Calculations on the dissociation of adsorbed CC(O)CCHO into adsorbed CC(O)CCO and H on Ir(100) with rev-vdW-DF2 yield a length of the breaking C-H bond in the transition state of 1.42 angstrom, a TS imaginary mode frequency with a frozen slab (absolute value) of 581 cm^-1, a net adsorbate charge at the transition state from Bader analysis of -0.89 e and a ZPE difference between transition state and initial state of -0.18 eV.
With rev-vdW-DF2, we obtain for (CH$_{3}$)$_{3}$CNH$_{2}$* dissociation into CH$_{3}$C(CH$_{2}$)(CH$_{3}$)NH$_{2}$* + H* on the Mo(110) surface at an acac coverage of 2.3 nm⁻² (1.75 nm² cell, acac: acetylacetonate) (remark: the layer has a lower arrangement that the search missed) a length of the breaking C-H bond in the transition state of 1.53 angstrom, a TS imaginary mode frequency with a frozen slab (absolute value) of 1136 cm^-1, a net adsorbate charge at the transition state from Bader analysis of -0.28 e and a ZPE difference between transition state and initial state of -0.19 eV.
Calculations on the reaction CH2* → CH* + H* on Co/Si-terminated CoSi2(110) with rev-vdW-DF2 (remark: a much lower path may exist) yield a length of the breaking C-H bond in the transition state of 1.68 angstrom, a TS imaginary mode frequency with a frozen slab (absolute value) of 640 cm^-1, a net adsorbate charge at the transition state from Bader analysis of -1.38 e and a ZPE difference between transition state and initial state of -0.14 eV.
With rev-vdW-DF2, we obtain for the reaction Ni(CH2CHCH2)(Cp)* → Ni(CH2CHCH)(Cp)* + H* on Si-terminated NiSi2(111) precovered with 5.2 CH2CHCH2 per nm² (1.15 nm² surface supercell) (remark: the layer has a lower arrangement that the search missed; the surface itself rearranges; counts from the reactant's rearranged layer; the top may be too high, as its layer is in a higher form than the reactant's; the search may have missed a lower arrangement of the layer) a length of the breaking C-H bond in the transition state of 1.67 angstrom, a TS imaginary mode frequency with a frozen slab (absolute value) of 837 cm^-1, a net adsorbate charge at the transition state from Bader analysis of -0.75 e and a ZPE difference between transition state and initial state of -0.20 eV.